Simulation summary

| Compound | Symmetry | System | Theory | Result |
|---|---|---|---|---|
| ordered Hf0.5Zr0.5O2 | Pc, No. 7 | (001) in-plane biaxial strain of -1% | DFT (PBEsol) | longest O bond length in the first coordination shell 2.238 angstrom; strain perpendicular to the (001) plane 0.685 % |
| copper tungstate | P-1, No. 2 | +1% axial strain in the [010] direction | DFT (PBE) | longest O bond length in the first coordination shell 2.046 angstrom; mean transverse normal strain -0.371 % |